Relaxed structures from a DFT study of the reaction O-SiH3* + Me2NNH2 → O-SiH2(NHNMe2)* + H2 (co-reactant's ligand exchange; following O-H* + SiH3(NiPr2) → O-SiH3* + HNiPr2; the grafted Si is bonded to one O of the surface) on α-cristobalite SiO2(101) with 4.9 single silanols per nm²

They can include metastable forms, forms that only their symmetry keeps from distorting, and reference structures, such as a clean host or a free molecule. Many lattices were held, and may come from another functional. Learned potentials proposed many of the starting structures, and made any amorphous part.

A slab (2 C, 24 H, 2 N, 64 O and 33 Si atoms), relaxed in r2SCAN+rVV10 with the first 40 atoms held:
125
Lattice="12.8567 0 0 -2.0524 12.6918 0 0 0 27.5" pbc="T T F"
H 7.08 2.814 6
H 3.353 5.987 6
H -0.375 9.16 6
H 8.755 12.333 6
H 1.73 0.184 6.474
H 10.859 3.357 6.474
H 7.132 6.53 6.474
H 3.405 9.703 6.474
O 5.86 1.102 7.332
O 2.133 4.275 7.332
O 11.262 7.448 7.332
O 7.535 10.621 7.332
Si 6.589 2.542 7.355
Si 2.862 5.715 7.355
Si -0.866 8.888 7.355
Si 8.264 12.061 7.355
Si 2.254 0.295 7.843
O 9.267 0.518 7.773
Si 11.383 3.467 7.843
O 5.539 3.691 7.773
Si 7.656 6.64 7.843
O 1.812 6.864 7.773
Si 3.929 9.813 7.843
O 10.941 10.037 7.773
O 0 2.816 7.898
O 9.129 5.989 7.898
O 5.402 9.162 7.898
O 1.675 12.335 7.898
Si 5.232 0.017 8.345
O 2.383 1.84 8.29
Si 1.505 3.19 8.345
O 11.512 5.013 8.29
Si 10.634 6.363 8.345
O 7.785 8.186 8.29
Si 6.907 9.536 8.345
O 4.058 11.358 8.29
O 7.806 2.577 8.414
O 4.078 5.75 8.414
O 0.351 8.923 8.414
O 9.481 12.096 8.414
Si 10.774 11.238 8.849
Si 9.109 1.72 8.853
O 10.409 2.678 8.865
Si 5.378 4.893 8.856
O 6.681 5.848 8.864
Si 1.65 8.065 8.854
O 2.954 9.021 8.867
O -0.772 12.186 8.868
O 5.231 0.625 9.846
O 1.532 3.841 9.816
O 10.672 7.01 9.82
O 6.942 10.178 9.822
O 10.514 10.663 10.335
O 8.944 1.149 10.356
O 5.192 4.331 10.362
O 1.456 7.492 10.354
O 0.148 2.12 11.232
O 9.218 5.325 11.207
O 5.477 8.506 11.217
Si 4.604 0.403 11.319
Si 0.882 3.566 11.26
Si 9.998 6.744 11.254
Si 6.272 9.918 11.259
O 1.753 11.683 11.337
O -0.176 4.743 11.597
O 8.968 7.939 11.592
O 5.257 11.127 11.595
O 3.61 1.622 11.682
Si 9.435 1.364 11.887
Si 5.675 4.541 11.897
Si 1.926 7.68 11.894
Si 11.041 10.826 11.854
O -0.35 10.165 11.97
O 10.91 0.764 12.141
O 7.15 3.931 12.131
O 3.409 7.088 12.122
O 9.533 2.929 12.273
O 5.794 6.108 12.281
O 2.025 9.238 12.311
O -1.653 12.38 12.27
O 5.794 0.407 12.422
Si 12.47 1.096 12.38
O 2.049 3.632 12.372
Si 8.698 4.306 12.363
O 11.153 6.753 12.388
Si 4.95 7.481 12.366
O 7.427 9.926 12.39
Si 1.152 10.595 12.375
Si -0.391 5.873 12.74
Si 8.741 9.052 12.748
O 8.384 0.575 12.827
Si 3.354 2.773 12.805
O 0.888 6.86 12.829
O 10.017 10.044 12.838
Si 5.081 12.247 12.751
O 4.639 3.762 12.862
O -0.13 1.784 13.836
O 8.927 5.02 13.815
O 5.153 8.206 13.817
O 1.201 11.217 13.851
H 0.793 1.784 14.143
O 2.954 2.149 14.236
H 9.834 4.975 14.153
O -0.75 5.155 14.159
H 6.057 8.183 14.166
O 8.393 8.315 14.159
H 4.886 10.571 14.218
O 4.889 11.537 14.202
H -0.376 4.279 14.316
H 8.702 7.406 14.264
H 3.558 1.506 14.721
H 5.327 0.208 15.044
Si 1.334 11.57 15.433
N 4.433 0.268 15.538
H 0.018 11.973 15.962
H 1.873 10.401 16.162
H 5.271 2.489 16.745
H 6.751 0.465 16.827
N 4.628 0.472 16.96
H 3.519 2.246 16.971
H 3.934 11.577 17.131
C 4.507 1.891 17.268
C 3.876 12.644 17.357
H 4.624 2.028 18.345
H 6.057 0.096 18.432

A slab (2 C, 24 H, 2 N, 64 O and 33 Si atoms), relaxed in r2SCAN+rVV10 with the first 40 atoms held:
125
Lattice="12.8567 0 0 -2.0524 12.6918 0 0 0 27.5" pbc="T T F"
H 7.08 2.814 6
H 3.353 5.987 6
H -0.375 9.16 6
H 8.755 12.333 6
H 1.73 0.184 6.474
H 10.859 3.357 6.474
H 7.132 6.53 6.474
H 3.405 9.703 6.474
O 5.86 1.102 7.332
O 2.133 4.275 7.332
O 11.262 7.448 7.332
O 7.535 10.621 7.332
Si 6.589 2.542 7.355
Si 2.862 5.715 7.355
Si -0.866 8.888 7.355
Si 8.264 12.061 7.355
Si 2.254 0.295 7.843
O 9.267 0.518 7.773
Si 11.383 3.467 7.843
O 5.539 3.691 7.773
Si 7.656 6.64 7.843
O 1.812 6.864 7.773
Si 3.929 9.813 7.843
O 10.941 10.037 7.773
O 0 2.816 7.898
O 9.129 5.989 7.898
O 5.402 9.162 7.898
O 1.675 12.335 7.898
Si 5.232 0.017 8.345
O 2.383 1.84 8.29
Si 1.505 3.19 8.345
O 11.512 5.013 8.29
Si 10.634 6.363 8.345
O 7.785 8.186 8.29
Si 6.907 9.536 8.345
O 4.058 11.358 8.29
O 7.806 2.577 8.414
O 4.078 5.75 8.414
O 0.351 8.923 8.414
O 9.481 12.096 8.414
Si 10.776 11.238 8.85
Si 9.11 1.72 8.854
O 10.408 2.68 8.864
Si 5.377 4.892 8.859
O 6.681 5.846 8.865
Si 1.65 8.065 8.853
O 2.953 9.021 8.867
O -0.772 12.187 8.868
O 5.226 0.626 9.848
O 1.517 3.864 9.8
O 10.67 7.01 9.821
O 6.944 10.176 9.821
O 10.53 10.662 10.338
O 8.959 1.151 10.36
O 5.186 4.332 10.366
O 1.453 7.49 10.351
O 0.144 2.145 11.233
Si 0.87 3.596 11.245
O 9.195 5.346 11.213
O 5.459 8.521 11.221
Si 4.599 0.419 11.326
Si 9.986 6.759 11.253
Si 6.26 9.931 11.254
O 1.73 11.707 11.338
O -0.193 4.767 11.583
O 8.965 7.965 11.581
O 5.254 11.151 11.571
O 3.612 1.645 11.683
Si 9.432 1.379 11.896
Si 5.659 4.546 11.904
Si 1.918 7.688 11.89
Si 11.035 10.844 11.863
O -0.359 10.184 12.024
O 7.136 3.94 12.144
O 3.397 7.095 12.133
O 10.91 0.798 12.182
O 9.521 2.949 12.269
O 2.056 3.686 12.326
O 5.781 6.117 12.276
O 2.019 9.25 12.293
O -1.662 12.4 12.263
O 5.787 0.405 12.429
Si 12.476 1.124 12.389
Si 8.682 4.322 12.367
O 11.135 6.766 12.394
Si 4.939 7.491 12.368
O 7.411 9.937 12.391
Si 1.157 10.613 12.38
Si -0.404 5.888 12.734
Si 8.729 9.069 12.744
O 8.374 0.592 12.828
Si 3.33 2.797 12.8
O 0.871 6.882 12.828
O 9.997 10.071 12.84
Si 5.079 12.25 12.752
O 4.628 3.772 12.881
O -0.074 1.807 13.839
O 8.915 5.033 13.821
O 5.144 8.209 13.822
O 1.271 11.24 13.862
H 0.878 1.886 14.055
H 9.826 4.994 14.149
O 8.385 8.32 14.149
O 2.838 2.192 14.201
O -0.75 5.157 14.151
H 8.692 7.409 14.247
H 6.053 8.207 14.158
H 4.876 10.537 14.171
O 4.943 11.5 14.185
H -0.39 4.27 14.283
H 3.356 1.695 14.959
H 3.319 12.586 15.407
Si 1.069 11.03 15.471
H -0.182 10.292 15.744
H 2.265 10.339 15.987
N 3.763 0.965 16.239
H 5.791 1.404 16.221
H 1.926 0.165 16.269
C 5.152 0.521 16.272
N 0.826 12.508 16.33
H 3.322 12.652 17.19
H 2.428 2.182 17.296
H 4.113 2.729 17.289
C 3.467 1.852 17.363
H 3.627 1.345 18.322

A slab (2 C, 24 H, 2 N, 64 O and 33 Si atoms), relaxed in r2SCAN+rVV10 with the first 40 atoms held:
125
Lattice="12.8567 0 0 -2.0524 12.6918 0 0 0 27.5" pbc="T T F"
H 7.08 2.814 6
H 3.353 5.987 6
H -0.375 9.16 6
H 8.755 12.333 6
H 1.73 0.184 6.474
H 10.859 3.357 6.474
H 7.132 6.53 6.474
H 3.405 9.703 6.474
O 5.86 1.102 7.332
O 2.133 4.275 7.332
O 11.262 7.448 7.332
O 7.535 10.621 7.332
Si 6.589 2.542 7.355
Si 2.862 5.715 7.355
Si -0.866 8.888 7.355
Si 8.264 12.061 7.355
Si 2.254 0.295 7.843
O 9.267 0.518 7.773
Si 11.383 3.467 7.843
O 5.539 3.691 7.773
Si 7.656 6.64 7.843
O 1.812 6.864 7.773
Si 3.929 9.813 7.843
O 10.941 10.037 7.773
O 0 2.816 7.898
O 9.129 5.989 7.898
O 5.402 9.162 7.898
O 1.675 12.335 7.898
Si 5.232 0.017 8.345
O 2.383 1.84 8.29
Si 1.505 3.19 8.345
O 11.512 5.013 8.29
Si 10.634 6.363 8.345
O 7.785 8.186 8.29
Si 6.907 9.536 8.345
O 4.058 11.358 8.29
O 7.806 2.577 8.414
O 4.078 5.75 8.414
O 0.351 8.923 8.414
O 9.481 12.096 8.414
Si 10.774 11.238 8.849
Si 9.11 1.721 8.853
O 10.408 2.679 8.863
Si 5.378 4.892 8.858
O 6.681 5.847 8.865
Si 1.65 8.066 8.854
O 2.954 9.021 8.867
O -0.772 12.185 8.868
O 5.24 0.618 9.848
O 1.53 3.851 9.809
O 10.673 7.012 9.82
O 6.935 10.176 9.822
O 10.515 10.662 10.335
O 8.95 1.153 10.357
O 5.187 4.328 10.363
O 1.453 7.503 10.359
O 0.138 2.136 11.226
O 9.194 5.346 11.206
O 5.461 8.522 11.231
Si 4.606 0.407 11.32
Si 0.878 3.578 11.252
Si 9.99 6.757 11.252
Si 6.261 9.933 11.261
O 1.733 11.698 11.336
O -0.177 4.759 11.586
O 8.97 7.961 11.584
O 5.257 11.152 11.589
O 3.616 1.638 11.651
Si 9.429 1.384 11.889
Si 5.662 4.541 11.9
Si 1.916 7.691 11.9
Si 11.03 10.839 11.857
O -0.361 10.177 11.988
O 7.139 3.938 12.141
O 3.396 7.099 12.137
O 10.903 0.787 12.162
O 9.531 2.953 12.26
O 5.777 6.111 12.275
O 2.01 9.25 12.325
O -1.664 12.395 12.258
O 5.78 0.399 12.435
Si 12.466 1.114 12.38
O 2.051 3.645 12.355
Si 8.686 4.322 12.361
O 11.141 6.755 12.39
Si 4.94 7.488 12.374
O 7.418 9.936 12.39
Si 1.141 10.613 12.376
Si -0.399 5.878 12.736
Si 8.732 9.066 12.746
O 8.368 0.611 12.828
Si 3.345 2.768 12.788
O 0.872 6.876 12.834
O 10.004 10.063 12.842
Si 5.082 12.261 12.763
O 4.63 3.759 12.871
O -0.105 1.804 13.83
O 8.919 5.034 13.815
O 5.143 8.196 13.832
O 1.199 11.254 13.86
H 0.831 1.807 14.103
H 9.83 4.992 14.145
O -0.748 5.143 14.15
O 2.9 2.123 14.191
H 8.685 7.401 14.242
H 6.053 8.214 14.162
O 8.389 8.316 14.151
H 4.824 10.58 14.212
O 4.972 11.534 14.207
H -0.403 4.249 14.272
H 3.426 1.514 14.803
Si 1.477 10.826 15.409
H 2.842 10.251 15.464
H 0.502 9.839 15.925
H 3.775 12.68 15.854
N 3.912 0.773 16.231
H 5.785 1.697 16.321
N 1.212 12.203 16.412
C 5.349 0.713 16.513
H 2.19 1.777 16.858
H 3.692 2.725 16.942
C 3.251 1.741 17.104
H 1.093 11.99 17.404
H 5.538 0.434 17.562
H 3.373 1.461 18.163

A slab (2 C, 24 H, 2 N, 64 O and 33 Si atoms), relaxed in r2SCAN+rVV10 with the first 40 atoms held:
125
Lattice="12.8567 0 0 -2.0524 12.6918 0 0 0 27.5" pbc="T T F"
H 7.08 2.814 6
H 3.353 5.987 6
H -0.375 9.16 6
H 8.755 12.333 6
H 1.73 0.184 6.474
H 10.859 3.357 6.474
H 7.132 6.53 6.474
H 3.405 9.703 6.474
O 5.86 1.102 7.332
O 2.133 4.275 7.332
O 11.262 7.448 7.332
O 7.535 10.621 7.332
Si 6.589 2.542 7.355
Si 2.862 5.715 7.355
Si -0.866 8.888 7.355
Si 8.264 12.061 7.355
Si 2.254 0.294 7.843
O 9.266 0.518 7.774
Si 11.383 3.467 7.843
O 5.539 3.691 7.774
Si 7.656 6.64 7.843
O 1.812 6.864 7.774
Si 3.929 9.813 7.843
O 10.942 10.037 7.774
O 0 2.816 7.898
O 9.129 5.989 7.898
O 5.402 9.162 7.898
O 1.675 12.335 7.898
Si 5.232 0.017 8.345
O 2.383 1.84 8.29
Si 1.505 3.19 8.345
O 11.512 5.013 8.29
Si 10.634 6.363 8.345
O 7.785 8.186 8.29
Si 6.907 9.536 8.345
O 4.058 11.358 8.29
O 7.806 2.577 8.414
O 4.078 5.75 8.414
O 0.351 8.923 8.414
O 9.48 12.096 8.414
Si 10.778 11.24 8.847
Si 9.108 1.718 8.853
O 10.408 2.676 8.865
Si 5.377 4.893 8.857
O 6.682 5.846 8.867
Si 1.649 8.066 8.852
O 2.955 9.019 8.869
O -0.771 12.19 8.868
O 5.251 0.644 9.836
O 1.542 3.846 9.815
O 10.643 6.995 9.831
O 6.956 10.159 9.828
O 8.938 1.128 10.348
O 10.552 10.666 10.338
O 5.177 4.337 10.363
O 1.427 7.504 10.351
O 0.124 2.136 11.206
Si 4.633 0.385 11.302
Si 0.879 3.569 11.251
O 9.217 5.345 11.294
Si 10.004 6.761 11.294
O 5.5 8.501 11.265
Si 6.307 9.908 11.276
O 1.814 11.647 11.279
O -0.16 4.752 11.601
O 5.291 11.123 11.587
O 3.6 1.57 11.676
O 8.998 7.97 11.652
Si 11.088 10.857 11.85
Si 9.433 1.344 11.877
Si 5.671 4.521 11.897
Si 1.942 7.659 11.878
O 3.42 7.04 12.032
O -0.302 10.196 11.992
O 10.912 0.74 12.121
O 7.139 3.887 12.102
O 9.534 2.91 12.246
O -1.609 12.417 12.243
O 5.78 6.075 12.329
O 2.062 9.214 12.325
Si 1.218 10.589 12.346
O 5.81 0.4 12.412
Si 12.463 1.104 12.352
O 2.045 3.594 12.37
Si 8.679 4.274 12.391
O 11.191 6.767 12.393
Si 4.944 7.456 12.378
O 7.46 9.927 12.406
O 8.394 0.558 12.835
Si 3.351 2.736 12.778
Si -0.368 5.876 12.752
O 0.919 6.855 12.84
Si 8.799 9.104 12.802
O 10.068 10.105 12.846
Si 5.09 12.22 12.757
O 4.641 3.712 12.854
O -0.154 1.8 13.811
O 1.326 11.285 13.802
O 8.805 4.878 13.892
O 5.147 8.086 13.863
H 4.973 9.028 14.001
H 0.769 1.811 14.112
O 4.884 11.411 14.142
O 2.953 2.11 14.222
H 9.689 5.112 14.202
O -0.694 5.151 14.173
H -0.434 4.226 14.258
O 8.666 8.469 14.282
H 7.868 7.958 14.458
H 5.828 1.831 14.6
H 3.511 1.428 14.655
H 4.412 11.921 14.865
Si 1.486 11.334 15.41
C 6.122 1.604 15.625
H 7.212 1.643 15.691
N 4.246 0.168 15.885
H 2.343 10.213 15.851
N 5.677 0.253 15.979
H 0.157 11.342 16.056
H 5.693 2.359 16.3
H 3.801 0.647 16.672
C 4.074 12.573 17.321
H 5.163 12.617 17.356
H 3.753 11.554 17.541
H 5.716 0.564 18.082

A slab (2 C, 24 H, 2 N, 64 O and 33 Si atoms), relaxed in r2SCAN+rVV10 with the first 40 atoms held:
125
Lattice="12.8567 0 0 -2.0524 12.6918 0 0 0 27.5" pbc="T T F"
H 7.08 2.814 6
H 3.353 5.987 6
H -0.375 9.16 6
H 8.755 12.333 6
H 1.73 0.184 6.474
H 10.859 3.357 6.474
H 7.132 6.53 6.474
H 3.405 9.703 6.474
O 5.86 1.102 7.332
O 2.133 4.275 7.332
O 11.262 7.448 7.332
O 7.535 10.621 7.332
Si 6.589 2.542 7.355
Si 2.862 5.715 7.355
Si -0.866 8.888 7.355
Si 8.264 12.061 7.355
Si 2.254 0.294 7.843
O 9.266 0.518 7.774
Si 11.383 3.467 7.843
O 5.539 3.691 7.774
Si 7.656 6.64 7.843
O 1.812 6.864 7.774
Si 3.929 9.813 7.843
O 10.942 10.037 7.774
O 0 2.816 7.898
O 9.129 5.989 7.898
O 5.402 9.162 7.898
O 1.675 12.335 7.898
Si 5.232 0.017 8.345
O 2.383 1.84 8.29
Si 1.505 3.19 8.345
O 11.512 5.013 8.29
Si 10.634 6.363 8.345
O 7.785 8.186 8.29
Si 6.907 9.536 8.345
O 4.058 11.358 8.29
O 7.806 2.577 8.414
O 4.078 5.75 8.414
O 0.351 8.923 8.414
O 9.48 12.096 8.414
Si 10.775 11.238 8.845
Si 9.105 1.718 8.85
O 10.41 2.672 8.867
Si 5.379 4.894 8.855
O 6.683 5.848 8.866
Si 1.65 8.066 8.852
O 2.954 9.02 8.867
O -0.774 12.19 8.869
O 5.253 0.636 9.839
O 1.542 3.816 9.832
O 10.654 7.006 9.826
O 6.96 10.173 9.822
O 8.908 1.126 10.339
O 10.53 10.656 10.328
O 5.194 4.336 10.361
O 1.445 7.495 10.351
Si 4.644 0.392 11.313
O 0.156 2.14 11.305
Si 0.921 3.569 11.293
O 9.305 5.306 11.286
Si 10.037 6.75 11.294
O 5.521 8.51 11.252
Si 6.324 9.918 11.276
O 1.804 11.668 11.312
O -0.11 4.757 11.642
O 5.311 11.126 11.61
O 3.629 1.599 11.673
O 9 7.927 11.666
Si 11.096 10.812 11.832
Si 9.434 1.312 11.858
Si 5.732 4.531 11.88
Si 1.982 7.667 11.87
O -0.291 10.155 11.915
O 10.909 0.661 12.033
O 3.458 7.042 12.023
O 7.2 3.891 12.057
O 9.581 2.871 12.246
Si 12.443 1.045 12.342
O 5.838 6.088 12.298
O 2.096 9.226 12.298
Si 1.207 10.574 12.342
O -1.611 12.372 12.25
O 5.824 0.402 12.419
O 2.095 3.594 12.404
Si 8.74 4.247 12.38
O 11.234 6.789 12.383
Si 4.985 7.456 12.365
O 7.49 9.923 12.393
O 8.418 0.541 12.846
Si 3.433 2.762 12.786
Si -0.328 5.908 12.765
O 0.967 6.872 12.848
Si 8.808 9.075 12.804
O 10.097 10.054 12.843
Si 5.096 12.222 12.783
O 4.711 3.737 12.854
O -0.204 1.718 13.829
O 1.214 11.21 13.82
O 8.858 4.854 13.877
O 5.199 8.076 13.852
H 4.99 9.007 14.01
H 9.737 5.094 14.196
O -0.681 5.22 14.199
O 4.885 11.433 14.176
O 3.237 2.125 14.275
O 8.654 8.459 14.289
H 2.34 1.812 14.445
H -0.261 4.374 14.385
H 7.837 7.985 14.475
H 12.222 1.262 14.558
H 4.181 11.808 14.781
H 4.693 0.665 15.186
Si 1.582 11.212 15.407
N 2.789 12.446 15.631
H 2.172 9.924 15.82
H 0.343 11.5 16.168
H 6.908 0.806 16.955
H 4.862 11.715 17.018
H 4.669 1.965 17.118
N 2.948 12.554 17.064
H 3.225 0.938 17.321
C 4.366 12.611 17.393
C 4.287 1.029 17.561
H 4.473 12.645 18.479
H 4.397 1.08 18.646
